Computed values

At the r2SCAN meta-GGA level, θ-CuAl$_{2}$(001) (Al-terminated)/α-quartz SiO$_{2}$(0001) (O-terminated) CSL interface with Ru in place of Al (substitutional solute on the Al sublattice at 1.7 Å from the interfacial plane, 1.08 nm² per solute, 3:5 supercell matching, rotation 15°, in-plane strain in SiO$_{2}$ of 3.5% and -0.4%) (remark: not checked against measurements; an idealized interface, with no sites tried inside the SiO2; the partner has distorted; a lower, rearranged form isn't counted; may depend strongly on the coverage; the solute relaxes over 1 Å off that site) shows a segregation energy from a substitutional site in bulk CuAl2 (negative if bound) of -0.37 eV. At the r2SCAN meta-GGA level, Zr substituting on the Cu site at the (211) twin interface in the θ phase CuAl$_{2}$ (replacing Cu at the most compressed boundary site, coverage of one solute atom per 0.74 nm²) (remark: not checked against measurements; a lower, rearranged form isn't counted; the solute relaxes over 1 Å off that site) shows a segregation energy from a substitutional site in bulk CuAl2 (negative if bound) of -1.16 eV.